- B2 CdPr: r²SCAN (remark: metallic, and in good metals electrons carry most of the heat) Pugh ratio (K/G) 2.53, speed of longitudinal sound waves 3.27 km s⁻¹, vt 1.67 km s⁻¹, Debye velocity 1.87 km s⁻¹, T_Debye 181 K, lower limit of lattice thermal conductivity 0.39 W/m-K
- Hg3O(AsO4) (P21/c): r²SCAN E_hull 0.0 meV/atom, cohesive energy 2.85 eV/atom, mass per unit volume 8.76 g/cm³, E_form (SOC) -0.791 eV/atom
- tetragonal BiPt9Sn2 (P4/mmm): r²SCAN shortest Pt–Pt distance 2.82 angstrom, nearest-neighbour Pt–Sn distance 2.83 angstrom, nearest-neighbour Pt–Bi distance 2.88 angstrom
- tetragonal GaPdRhTi (I-4m2): r²SCAN unsigned quadrupole coupling constant (QCC) of Ga 2.58 MHz, maximum gallium nuclear quadrupole resonance (NQR) frequency 1.29 MHz
- tetragonal O19Y2Zr8 (P-4m2): r²SCAN mean atoms-in-molecules (AIM) charge on Y 2.17 e, mean atoms-in-molecules (AIM) charge on Zr 2.71 e, mean atoms-in-molecules (AIM) charge on O -1.37 e
- monoclinic Ca2Mg6Zn (C2/m): r²SCAN main component Vzz of the EFG tensor at Ca -0.41 ×10²¹ V/m², η of the EFG at Ca 0.97, unsigned quadrupole coupling constant (QCC) of Ca 0.402 MHz, maximum calcium nuclear quadrupole resonance (NQR) frequency 0.077 MHz, main component Vzz of the EFG tensor at Zn -1.96 ×10²¹ V/m², η of the EFG at Zn 0.62
- orthorhombic Cu5Sb (Cmmm): r²SCAN stiffness coefficient c11 181 GPa, stiffness coefficient c12 114 GPa, stiffness coefficient c13 103 GPa, stiffness coefficient c22 156 GPa, stiffness coefficient c23 113 GPa, stiffness coefficient c33 180 GPa
- monoclinic Ba2Ca3Pd4 (P2_1/c): r²SCAN number of electrons in occupied 5p states per Ba atom 6.0, Ba 5p-band center vs. EF (occupied states) -13.89 eV, number of electrons in occupied 4d states per Pd atom 9.7, Pd 4d-band center vs. EF (occupied states) -2.72 eV
- triclinic C8H22Al2F2N2O8P2 (P-1): r2SCAN+rVV10 main component Vzz of the EFG tensor at N 2.81 ×10²¹ V/m², η of the EFG at N 0.76, unsigned quadrupole coupling constant (QCC) of N 1.39 MHz, maximum nitrogen nuclear quadrupole resonance (NQR) frequency 1.30 MHz, main component Vzz of the EFG tensor at Al -0.97 ×10²¹ V/m², η of the EFG at Al 0.15
- rhombohedral IrMn3Zr2 (R-3m): r²SCAN unscreened plasma frequency 3.51 eV, RMS Fermi velocity 3.10 ×10⁵ m/s, ρλ 13.2 ×10⁻¹⁶ Ω m², minimum plasma frequency 3.43 eV, largest intraband plasma frequency 3.55 eV, resistivity scaling figure of merit ρλ for the best axis 12.9 ×10⁻¹⁶ Ω m²
- orthorhombic C4H9FNO3P (P2_12_12_1): r2SCAN+rVV10 number of electrons in occupied 2p states per C atom 2.8, barycentre of the filled part of the C 2p band referenced to the valence band edge Ev -4.59 eV, number of electrons in occupied 1s states per H atom 0.6, barycentre of the filled part of the H 1s band referenced to the valence band edge Ev -5.09 eV, number of electrons in occupied 3p states per P atom 1.3, barycentre of the filled part of the P 3p band referenced to the valence band edge Ev -4.65 eV
- monoclinic La2MoO8Si (P2_1/c): r²SCAN average electron effective mass 19.00 m₀